Computed values

Within PBEsol, Cs2K2Na4SeTe3 [Pm] is found to have an E_f of -1.00 eV per atom.